DFT results

According to GFN1-xTB (tight binding), SnSi2 (P3m1) (+3.6% biaxial strain in the (0001) plane, other dimensions held) has an elastic strain energy of 26.51 meV/atom and an avg. in-plane stress (+ = tension) of 4.300 GPa.
At the DFT-PBEsol level, chalcostibite CuSbS2 (uniaxially strained by +0.5% along [001]) shows an elastic strain energy of 0.112 meV/atom and a uniaxial stress (tension positive) of 0.354 GPa.
At the DFT-PBEsol level, ordered MgS0.8Te0.2 (I-4m2) (+2% (001) biaxial strain) shows an elastic strain energy of 2.144 meV/atom and an avg. in-plane stress (+ = tension) of 0.677 GPa.
At the DFT-PBEsol level, zinc-blende BeSe (F-43m) (-2.4% biaxial strain in the (111) plane) shows an elastic strain energy of 13.52 meV/atom and an avg. in-plane stress (+ = tension) of -5.035 GPa.
According to DFT (LDA), Al4PAs2Sb (R3m) (+2% uniaxial strain along [0001]) has an elastic strain energy of 3.676 meV/atom and a uniaxial stress (tension positive) of 2.519 GPa.
At the rMS-RPBEl level, GaNbF6 (P312) (-0.8% (0001) biaxial strain) shows an elastic strain energy of 0.494 meV/atom and an avg. in-plane stress (+ = tension) of -0.168 GPa.
At the DFT-r2SCAN level, Si7C (Pmm2) (-2.4% uniaxial strain along [100], other dimensions held) shows an elastic strain energy of 6.028 meV/atom and a uniaxial stress (tension positive) of -4.757 GPa.
At the DFT-PBEsol level, Mg2Cd3S5 (Imm2) (+2% biaxial strain in the (100) plane, other dimensions held) shows an elastic strain energy of 7.628 meV/atom and an avg. in-plane stress (+ = tension) of 2.471 GPa.
At the DFT-r2SCAN level, CdAs2 (I4122) (-4.5% (110) biaxial strain) shows an elastic strain energy of 38.53 meV/atom and an avg. in-plane stress (+ = tension) of -5.820 GPa.
According to rVV10, PtSn2S4Se2 (C2/m) (-0.5% (100) biaxial strain) has an elastic strain energy of 0.226 meV/atom and an avg. in-plane stress (+ = tension) of -0.312 GPa.
According to DFT-r2SCAN, Sn2CdPb2S5 (R-3m) (+1.5% (0001) biaxial strain, out-of-plane dimension fixed) has an elastic strain energy of 4.697 meV/atom and an avg. in-plane stress (+ = tension) of 1.984 GPa.
At the DFT (LDA) level, ordered PbSe0.8Te0.2 (C2/m) (uniaxially strained by +0.75% along [001]) shows an elastic strain energy of 0.257 meV/atom and a uniaxial stress (tension positive) of 0.389 GPa.
According to DFT-r2SCAN, cubic BAs (F-43m) (+1.8% shear strain between [110] and [001]) has an elastic strain energy of 2.182 meV/atom and a shear stress σ_s of 2.832 GPa.
According to DFT-PBEsol, HfSi5C6 (R3) (-3% (0001) biaxial strain) has an elastic strain energy of 31.21 meV/atom and an avg. in-plane stress (+ = tension) of -15.29 GPa.
According to DFT-PBEsol, Mg6SSe2Te3 (Pm) (+1.2% (100) biaxial strain) has an elastic strain energy of 1.516 meV/atom and an avg. in-plane stress (+ = tension) of 0.703 GPa.
According to DFT-PBEsol, Al2ZnO4 spinel (Fd-3m) (uniaxially strained by -1.5% along [111]) has an elastic strain energy of 2.269 meV/atom and a uniaxial stress (tension positive) of -5.102 GPa.